According to GGA-PBEsol, Fe2CoPtNi2 (No. 99) ((110) plane strained biaxially by -2.4%, remaining dimensions unchanged) has a total magnetic moment per atom of 1.40 μB per atom. According to vdW-DF3-opt1, Al2Cl2IBr3 (No. 1) has an energy of mixing ΔE_mix (reference states: AlClBr2 and AlClI2, both in space group P1) of 5.403 meV atom⁻¹.